Computed values

Ta at the (11-23)[1-100] symmetric tilt grain boundary in hcp Ru, substituting on the most open Ru site, one solute atom per 0.83 nm²
functional: r2SCAN
remark: this method missed its lab check
dopant or impurity segregation energy, bulk Ru substitutional site as zero (negative if trapped): -0.85 eV

amorphous SiO2 with 4.1 OH/nm², TaCl5 adsorbed on a full inhibitor layer of (dimethylamino)trimethylsilane (bound by SiMe3(NMe2) + H* → SiC3H9* + C2H7N; 2.8 per nm²), less one molecule per cell,, A = 1.45 nm² per cell
functional: transition-state theory on ωB97M-V//r²SCAN+rVV10
remark: not checked against measurements; one patch of a glass that a learned potential made; the slab has a lower form; with estimated vibrations
Arrhenius activation energy of molecular desorption at 400 °C: 0.96 eV
log10 of the rate constant for non-dissociative desorption in s⁻¹ at 250 °C: 8.2
log10 of the rate constant for non-dissociative desorption in s⁻¹ at 400 °C: 10.3
log10 of the rate constant for non-dissociative desorption in s⁻¹ at 550 °C: 11.6

C-doped InP (F-43m, 6.25% of In sites substituted, 1.2×10²¹ cm⁻³), periodic array of neutral dopants, at the undoped r2SCAN+rVV10 lattice, site symmetry 3m, no spin-orbit coupling
functional: TASK on r²SCAN geometries
remark: not checked against measurements; another form is close in energy, and other methods may prefer it; one dopant per cell can't show mixed charge states
host-band free-carrier density normalised to the dopant density: 0.00

amorphous InGaZnO4, Ga atom (bonded to 5 O at 1.88 to 1.99 Å), defect-free, quenched sample 2
functional: HSE06 on r²SCAN geometries
remark: such values missed their lab check; a learned potential made the glass
gallium-71 quadrupolar coupling C_Q: 29.0 MHz

gaseous Mo(PF3)2, name: bis(trifluorophosphine)molybdenum
functional: r²SCAN-D4//ωB97X-D3(BJ)
remark: a ground state's spin is unsure
singlet–triplet electronic energy gap (E_S − E_T): 0.05 eV

Bi single atom + V_Se(top) + V_Se(bottom), same column, in free-standing 1H-WSe2 monolayer, relaxed adsorption geometry
functional: r²SCAN+rVV10
Bi Bader charge: 0.18 e
site-projected moment of Bi (Hirshfeld scheme): 0.28 μB
spin moment of the whole cell (N↑ − N↓): 1 μB
minimum Bi–W distance: 2.86 Å

monoclinic hafnium(IV) oxide, N_O defect, charge +2, spin 1/2, on the O site with 3 Hf at a mean 2.08 Å, about C1 symmetry, nucleus: Hf with 6 O at 2.05 to 2.23 Å and 1 N at 2.24 Å, 2.24 Å from the atom with the most spin
functional: DD-PBE0 on HSE06 geometries
Voronoi atomic spin population ρ: -0.005 electrons

[TiOF3(OH)]2− in water, spin singlet, distorted square-pyramidal coordination
functional: ωB97M-V/SMD//B3LYP-D4 with no outer waters
E_HOMO: -9.900 eV
lowest unoccupied MO energy (orbital may be spatially diffuse): 0.950 eV
continuum-model energy of solvation: -901.9 kJ/mol
dipole moment μ about the centre of mass: 3.05 D

lone Ir adatom on Ir(111) strained biaxially by −1.5%
functional: transition-state theory on PBEsol with r²SCAN+rVV10's prefactor
remark: not checked against measurements
per-path rate constant for hopping in the lowest-barrier direction at 25 °C: 4.4e+06 s⁻¹
per-path rate constant for hopping in the lowest-barrier direction at 100 °C: 5.9e+07 s⁻¹
per-path rate constant for hopping in the lowest-barrier direction at 250 °C: 1.2e+09 s⁻¹
per-path rate constant for hopping in the lowest-barrier direction at 400 °C: 6e+09 s⁻¹

wurtzite ZnO with Al on 12.5% of the cation sites and compensating vacancies on 6.25% of the cation sites, stress-free, one quasi-random Zn39Al6O48 cell
functional: HSE06
remark: not checked against measurements
static dielectric constant perpendicular to c at fixed strain: 7.89
c-axis static dielectric constant, strain-clamped: 9.52

Si2N2O (Cmc21), interstitial H, net spin 0 μB at charge +1 and 1 μB at charge 0
functional: r2SCAN
remark: a lower electronic state was found; one charge is never the lowest (negative U); one vibration describes it poorly; such barriers missed their lab check, and real ones can be far lower
ΔE_b for hole capture, q = 0 (classical, from potential energy curves along the configuration coordinate): 0.15 eV

amorphous In-Ga-Zn oxide (In:Ga:Zn = 1:3:6), O atom (bonded to 1 Ga and 3 Zn; 2.67 Å from the defect) at an O vacancy holding one H (charge -1; as H on metal; the missing O was bonded to 1 Ga and 2 Zn; nearest metals Ga at 1.5 Å, Zn at 1.7 Å, Zn at 1.8 Å, Zn at 2.7 Å and Ga at 3.3 Å)
functional: LAK on r²SCAN geometries
remark: such values missed their lab check; a learned potential made the glass; metals trap two of the electrons, and in HSE06 such forms are almost never as stable as charge +1
C_Q (e²qQ/h) of ¹⁷O: 3.28 MHz

4H-carborundum, Co_Si defect, hexagonal Si site, spin moment 1 μB in charge state 0 and 2 μB in charge state -1, metastable in charge state -1
functional: DD-r²SCAN
remark: such values missed their lab check
vertical transition energy for radiative electron capture, initial charge state 0: 1.73 eV
E_abs for electron photoemission to the conduction band from q = -1 (vertical): 2.41 eV
classical (Franck-Condon) emission energy for radiative hole capture at charge -1: 1.09 eV
vertical valence-band-to-defect transition energy, initial charge 0: 1.77 eV

gas-phase dissociation SnEtCl2 → SnCl2 + C2H5
functional: ωB97M-V//ωB97X-D3(BJ)
remark: not checked against measurements
bond dissociation energy (BDE) at 0 K: 0.87 eV

a 4-layer stack of MoSi2N4 in AbBcBbA BcCaCcB AbBcBbA BcCaCcB stacking, sites lettered from the bottom, anions in capitals
functional: rev-vdW-DF2
remark: not checked against measurements
mean on-site electrostatic potential of layer 2 with respect to that of layer 1 (layers labeled from the bottom): 133.9 mV
mean on-site electrostatic potential of layer 3 with respect to that of layer 2 (layers labeled from the bottom): -130.9 mV
mean on-site electrostatic potential of layer 4 with respect to that of layer 3 (layers labeled from the bottom): 129.5 mV

Cu_In in free-standing monolayer InSe
functional: HSE06
remark: not checked against measurements
formation energy when neutral (from fcc Cu and solid In): 1.49 eV

bare, unpassivated (110) NiAl, C atom (bonded to 2 H, N and C) of intact adsorbed HNEtMe, adsorbed at a surface density of 1.08 × 10¹⁴ per cm²
functional: RPBE ΔSCF on r²SCAN+rVV10 geometries
remark: not checked against measurements; the hole is probably overscreened in this small cell
core-level C 1s binding-energy shift (relative to C bonded to 2 H, N and C in gaseous HNEtMe, after adding the adsorbate-free surface's work function): -0.58 eV

wurtzite AlN (P63mc), interstitial N, charge +2, spin 1/2, about C1 symmetry, nucleus: N with 4 Al at 1.82 to 1.91 Å, 2.84 Å from the atom with the most spin
functional: HSE06
¹⁴N principal hyperfine coupling constant (smallest in magnitude): 3.63 MHz
principal component of A(¹⁴N) with the second-largest magnitude: 3.64 MHz
¹⁴N HFC tensor principal value of greatest magnitude: 8.75 MHz
core-polarization contribution to the ¹⁴N isotropic hyperfine coupling constant: -1.52 MHz

Cl-terminated Si0.5Ge0.5(100)-(2×1) (one Cl per dimer atom), reaction B2H6 → B2H5* + H*, lateral cell area 1.22 nm², under 10 Pa of gas
functional: transition-state theory on r²SCAN+rVV10
remark: this method missed its lab check on sticking probabilities; a lower path may exist; one random arrangement of the alloy; with estimated vibrations
log10 of the prefactor of the reaction from the adsorbed state in s⁻¹ at 250 °C: 11.0
log10[k(250 °C)/s⁻¹] for the adsorbed precursor state reacting: -7.3

gaseous (benzene)(1,3-cyclohexadiene)ruthenium (Ru(C6H6)(chd)), Ru atom (bonded to 10 C), single molecule in vacuum
functional: HSE06 ΔSCF on r²SCAN+rVV10 geometries
remark: its lab check passed, but lacked some of these elements; its calibration, in a metal, may not carry over; less sure for a transition metal in a compound
Ru 3d5/2 core-electron binding energy (CEBE) relative to vacuum after calibration to a single measured line: 285.27 eV

reaction [Mn(C3H4N2)(H2O)5]²⁺ ⇌ [Mn(C3H4N2)(OH)(H2O)4]⁺ + H⁺ in aqueous solution, ligand, in any protonation state: imidazole
functional: r²SCAN-D4/SMD//B3LYP-D4 with 12 explicit outer waters
remark: the same calculation in ωB97M-V/SMD missed its lab check; the method's mean absolute error on like measurements is 2.6 log units
acid ionization constant (pK_a) at 25 °C: 5.0

clean Si(001)-2×1, reaction SiF4(g) → SiF3* + F* (dissociative adsorption; the two halves go to the two atoms of one dimer) at whichever two nearby dimer atoms give the lowest path (bare Si and bare Si), 2.36 nm² cell
functional: HSE06-D3(BJ)//r²SCAN+rVV10
remark: not checked against measurements
precursor-state adsorption energy before reaction (negative = bound): -0.37 eV
reaction energy ΔE, separated reactants → product: -1.85 eV

amorphous In-Ga-Zn oxide (In:Ga:Zn = 3:1:2), O atom (bonded to 1 In and 3 Zn; 3.50 Å from the defect) at interstitial H (charge -1; as a hydroxyl; nearest metals Zn at 2.4 Å, Zn at 2.4 Å, Zn at 2.6 Å, In at 2.6 Å and In at 2.7 Å)
functional: r2SCAN
remark: such values missed their lab check; a learned potential made the glass; it may ionize in a larger cell; metals trap two of the electrons, and in HSE06 such forms are almost never as stable as charge +1
C_Q (e²qQ/h) of ¹⁷O: 1.49 MHz
EFG asymmetry parameter η: 0.54

one Ru atom on free-standing monolayer 1H-WS2 with a vacancy of one W and three of its S neighbours (cut from the upper face)
functional: r²SCAN+rVV10
remark: this method missed its lab check
−ΔE_ads at the most stable site, relative to the free atom: 7.46 eV
energy relative to bulk Ru at its deepest site: -0.78 eV
energy of the lowest-energy site referenced to the adatom on the pristine sheet: -4.93 eV